HISS gives a Ga dangling-bond centre with two As and one O neighbours near the interface of Al₂O₃ and cation-terminated In₀.₅Ga₀.₅As(001) (0.3 Å into the In0.5Ga0.5As from interface 2, the lower cation-terminated (001) face of In0.5Ga0.5As against Al2O3) (remark: one site in one model; one charge is only metastable; the same calculation in HSE06 failed its lab check on Si and SiC) a (+1/0) charge transition level above the VBM of In₀.₅Ga₀.₅As of 1.40 eV.